{"formula": "hexagonal TiZnGa", "sg": "#187", "case": "(11-20) surface, slab thickness = 12.5 Å", "xc": "r²SCAN+SOC", "DOS within ~0.2 eV of E_F [states/eV per atom]": 0.515}
{"formula": "ZnSnBiSb", "sg": "Cc", "xc": "DFT-PBEsol", "DOS within ~0.4 eV of E_F [states/eV per atom]": 0.097}
{"formula": "hexagonal Ca2Au3Bi", "sg": "#191", "case": "Na_Ca center (next to 12 Au and 2 Ca), substituted fraction x = 1/12", "xc": "DFT-PBEsol", "substitutional energy [eV]": 1.88}
{"formula": "Li2VF6", "sg": "P42/mnm", "case": "neutral Li vacancy, 36-atom cell, from the pure elements", "xc": "DFT-r2SCAN", "E_f [eV]": 4.89}